* Sc2NO (R-3m), neutral B interstitial, 28-atom cell: AM05 D(E) averaged from about 0.4 eV below to about 0.4 eV above EF 0.213 states/eV per atom
* Pd3AuBi6Sb2 (R-3), Ag substituting for Au, 1 in 4: r2SCAN D(E) averaged from about 0.4 eV below to about 0.4 eV above EF 0.425 states/eV per atom
* TaSi2 (tantalum disilicide) (P3212, #153), Sr(Ta) center, 1 out of 9: r²SCAN+SOC D(E) averaged from about 0.4 eV below to about 0.4 eV above EF 0.262 states/eV per atom
* Ge4La3Pd2Pt2 (Immm, #71): r²SCAN+SOC D(E) averaged from about 0.4 eV below to about 0.4 eV above EF 0.610 states/eV per atom
* AgAl (P63/m, #176): AM05 (remark: doubtful) D(E) averaged from about 0.4 eV below to about 0.4 eV above EF 0.194 states/eV per atom
* Sr5Tl3 (Fmmm, #69), V(Sr)^{×} center (site 1 of 3), supercell of 32 atoms: AM05 D(E) averaged from about 0.4 eV below to about 0.4 eV above EF 1.070 states/eV per atom
* Pd3Ti5 (P4/mmm, #123), Pd(Ti)^{×} center (site 2 of 3), supercell of 32 atoms: PBEsol D(E) averaged from about 0.4 eV below to about 0.4 eV above EF 1.048 states/eV per atom
* CCo3Ga (Pm-3m, #221): HSE06 D(E) averaged from about 0.4 eV below to about 0.4 eV above EF 0.336 states/eV per atom
* MoTa2Zn2 (P4/mbm, #127): BLYP D(E) averaged from about 0.4 eV below to about 0.4 eV above EF 0.665 states/eV per atom
* BiO4Pd2 (P-1, #2), Sn(Bi) center, 1 out of 4: LDA D(E) averaged from about 0.4 eV below to about 0.4 eV above EF 0.232 states/eV per atom
* Ca5Zn2Sb (Fmmm), neutral Sb vacancy, 32-atom cell: HSE06 D(E) averaged from about 0.4 eV below to about 0.4 eV above EF 0.698 states/eV per atom
* SnSi3C (R3m): optB88-vdW D(E) averaged from about 0.4 eV below to about 0.4 eV above EF 0.142 states/eV per atom
* Ga3Zr5 (P63/mcm, #193), Hf(Zr) center (8-fold site), 1 out of 20: r²SCAN+SOC D(E) averaged from about 0.4 eV below to about 0.4 eV above EF 0.848 states/eV per atom
* Bi4CuTe7 (P-3m1, #164): HSE12s D(E) averaged from about 0.4 eV below to about 0.4 eV above EF 0.380 states/eV per atom
* C6Hf5Sc (C2/m, #12): r²SCAN+SOC D(E) averaged from about 0.4 eV below to about 0.4 eV above EF 0.221 states/eV per atom
* C5Ta2W3 (P-6m2, #187), Nb(Ta) center, dopant: Nb, 25%: r²SCAN+SOC D(E) averaged from about 0.4 eV below to about 0.4 eV above EF 0.397 states/eV per atom
* FeGe4Mn3Y2 (C222, #21): v2-sregTM D(E) averaged from about 0.4 eV below to about 0.4 eV above EF 0.479 states/eV per atom, near-EF spin polarization -12.92 %, largest on-site spin moment 2.308 Bohr magnetons
* Co3GeNiSi (Pmn21, #31), V(Si)^{×} center, supercell of 24 atoms: PBEsol D(E) averaged from about 0.4 eV below to about 0.4 eV above EF 1.021 states/eV per atom, near-EF spin polarization -31.55 %, net magnetic moment of the simulation cell (spin only) 9.182 Bohr magnetons, largest on-site spin moment 1.237 Bohr magnetons
* Pt4Se7Te (P3m1, #156), As(Se) center (site 1 of 7), 1 out of 21: rev-vdW-DF2 D(E) averaged from about 0.4 eV below to about 0.4 eV above EF 0.310 states/eV per atom
* Nb5Ta3 (Im-3m, #229): PBEsol D(E) averaged from about 0.4 eV below to about 0.4 eV above EF 1.382 states/eV per atom, G_VRH 47.06 GPa, Hill-averaged Young's modulus 130.5 GPa, elastic constant C11 277.0 GPa, elastic constant C12 148.6 GPa, elastic constant C44 38.15 GPa
* Sr2IrPdO6 (P-1), neutral Sr vacancy, 30-atom cell: r2SCAN D(E) averaged from about 0.4 eV below to about 0.4 eV above EF 0.347 states/eV per atom, near-EF spin polarization 51.99 %, net magnetic moment of the simulation cell (spin only) 6.985 Bohr magnetons, largest on-site spin moment 0.992 Bohr magnetons
* Al2CoCu (Fm-3m, #225): LDA D(E) averaged from about 0.4 eV below to about 0.4 eV above EF 0.506 states/eV per atom
* Fe5GaP (P4/mmm): HSE06 D(E) averaged from about 0.4 eV below to about 0.4 eV above EF 0.351 states/eV per atom, near-EF spin polarization -8.52 %, largest on-site spin moment 2.801 Bohr magnetons
* CGe10Si (Cm, #8), V(Ge)^{×} center (site 2 of 10), supercell of 36 atoms: PBEsol (remark: doubtful: the average over energy may be far from the value at the Fermi level itself, and can even change the other way) D(E) averaged from about 0.4 eV below to about 0.4 eV above EF 0.203 states/eV per atom